Crystal; Symmetry; Case; Functional; Remark; Result
GaAs; -; vacancy on the As sublattice (VAs), charge 0, spin 1/2, about Cs symmetry, nucleus: Ga with 3 As at 2.48 to 2.49 Å, with the most spin; DD-PBE0 on HSE06 geometries; this charge is never the stable one; site spin magnetisation (Voronoi-cell integration) 0.368 electrons
rutile SnO2; P42/mnm; C on O's site, charge -1, spin 1/2, about C2v symmetry, nucleus: Sn with 6 O at 1.99 to 2.08 Å, 4.72 Å from the atom with the most spin; HSE; -; "site spin magnetisation (Voronoi-cell integration) -0.001 electrons; spin-up minus spin-down s occupation in the atom's PAW sphere -0.001 electrons"
ordered Hf0.5Zr0.5O2; Pc; zirconium–oxygen divacancy (VZr–VO), polar orthorhombic phase, Hf and Zr in alternate (001) planes, charge -1, spin 1/2, on the O site with 1 Hf and 2 Zr at a mean 2.11 Å, about C1 symmetry, nucleus: Hf with 7 O at 2.04 to 2.26 Å, 2.09 Å from the atom with the most spin; DD-PBE0 on HSE06 geometries; this charge is never the stable one; site spin magnetisation (Voronoi-cell integration) -0.013 electrons
Si; -; substitutional Cu atom (CuSi), charge -2, spin 1/2, about Cs symmetry, nucleus: Si with 4 Si at 2.36 to 2.37 Å, 5.72 Å from the atom with the most spin, mean of 2 alike; PBEsol on HSE06 geometries; -; site spin magnetisation (Voronoi-cell integration) 0.036 electrons
alpha-quartz SiO2; P3221; interstitial Li atom (Li_i), charge 0, spin 1/2, about C1 symmetry, nucleus: Si with 4 O at 1.65 to 1.76 Å, with the most spin; DD-PBE0 on HSE06 geometries; "this charge is never the stable one; its structure isn't quite that of the measured centre"; site spin magnetisation (Voronoi-cell integration) 0.532 electrons
4H-SiC; -; O-on-C substitution paired with a N-on-C substitution (OC–NC), 4H polytype, charge 0, spin 1/2, on the hexagonal site of C and the quasi-cubic site of C, about Cs symmetry, nucleus: C with 4 Si at 1.86 to 1.89 Å, 4.46 Å from the atom with the most spin, mean of 2 alike; r²SCAN on HSE06 geometries; this charge is never the stable one; site spin magnetisation (Voronoi-cell integration) 0.009 electrons
GaP; -; Ga self-interstitial (Ga_i), charge +2, spin 1/2, about Td symmetry, nucleus: Ga with 4 P at 2.41 Å and 6 Ga at 2.87 Å, part of the defect and with the most spin; r²SCAN on HSE06 geometries; -; site spin magnetisation (Voronoi-cell integration) 0.216 electrons
hafnon (HfSiO4); -; vacancy on the Hf sublattice (VHf), charge +1, spin 1/2, about C1 symmetry, nucleus: Hf with 8 O at 2.11 to 2.29 Å, 4.22 Å from the atom with the most spin; HSE; the state is in doubt; site spin magnetisation (Voronoi-cell integration) 0.000 electrons
β-Si3N4; P63/m; P on Si's site, charge -2, spin 1/2, about C1 symmetry, nucleus: Si with 4 N at 1.73 to 1.74 Å, 5.55 Å from the atom with the most spin; r²SCAN on HSE06 geometries; this charge is never the stable one; site spin magnetisation (Voronoi-cell integration) 0.001 electrons
InP; -; In self-interstitial (In_i), charge +2, spin 1/2, about Td symmetry, nucleus: P with 5 In at 2.62 to 2.69 Å, 2.62 Å from the atom with the most spin, mean of 4 alike; DD-PBE0 on HSE06 geometries; -; site spin magnetisation (Voronoi-cell integration) 0.054 electrons
monoclinic HfO2; P21/c; W on Hf's site, charge -2, spin 1, about C1 symmetry, nucleus: Hf with 7 O at 2.01 to 2.27 Å, 3.19 Å from the atom with the most spin; PBEsol on HSE06 geometries; this charge is never the stable one; site spin magnetisation (Voronoi-cell integration) 0.005 electrons
sinoite (Si2N2O); -; vacancy on the N sublattice (VN), charge -2, spin 1/2, about C1 symmetry, nucleus: Si with 1 O at 1.68 Å, 2 N at 1.78 to 1.82 Å and 1 Si at 2.36 Å, 2.36 Å from the atom with the most spin; r²SCAN on HSE06 geometries; -; site spin magnetisation (Voronoi-cell integration) 0.136 electrons
monoclinic ZrO2; P21/c; interstitial H, charge 0, spin 1/2, about C1 symmetry, nucleus: Zr with 7 O at 2.08 to 2.26 Å, 3.24 Å from the atom with the most spin; r²SCAN on HSE06 geometries; this charge is never the stable one; site spin magnetisation (Voronoi-cell integration) 0.145 electrons
A-type La2O3; -; vacancy on the La sublattice (VLa), charge 0, spin 1/2, about C1 symmetry, nucleus: La with 7 O at 2.27 to 2.86 Å, 3.35 Å from the atom with the most spin; HSE; "a lower, rearranged state exists; the state is in doubt"; "site spin magnetisation (Voronoi-cell integration) 0.004 electrons; spin-up minus spin-down s occupation in the atom's PAW sphere 0.001 electrons; l = 1 component of the spin population in the atom's PAW sphere 0.004 electrons; integrated d spin density inside the atomic PAW sphere -0.001 electrons"
bixbyite In2O3; -; Cr-on-In substitution (CrIn), charge +1, spin 1, on the In site with 6 O at a mean 2.19 Å, about C2 symmetry, nucleus: Cr with 6 O at 1.90 to 2.12 Å, part of the defect and with the most spin; r²SCAN on HSE06 geometries; -; site spin magnetisation (Voronoi-cell integration) 2.029 electrons
alpha-Al2O3; R-3c; vacancy on the Al sublattice paired with a Si-on-Al substitution (VAl–SiAl), charge -1, spin 1/2, about C1 symmetry, nucleus: Si with 6 O at 1.75 to 1.88 Å, part of the defect, 5.48 Å from the atom with the most spin; r²SCAN on HSE06 geometries; -; site spin magnetisation (Voronoi-cell integration) 0.000 electrons